gas-phase ion-pair formation e⁻ + Zr(NH2)(NMe2) → Zr(NH2)⁺ + NMe2⁻ + e⁻; ωB97M-V//ωB97X-D3(BJ) (remark: not checked against measurements; a ground state's spin is unsure; spin-contaminated); thermodynamic energy threshold E_thr at 0 K 9.31 eV